First-principles data

When Ti₂HgBC(0001) (space group #166) is calculated with DFT (r2SCAN), the surface energy σ is 0.98 J m-2.
When the (101) surface of Ba4Sc3O8 (space group I4/mmm) is calculated with DFT (r2SCAN), the surface energy σ is 0.79 J m-2.
When the (110) surface of LiGaS2 (space group I-42d) is calculated with r²SCAN+rVV10, the surface energy σ is 0.69 J m-2.
When NbGaGe(010) (space group #63) is calculated with DFT (r2SCAN), the surface energy σ is 1.16 J m-2.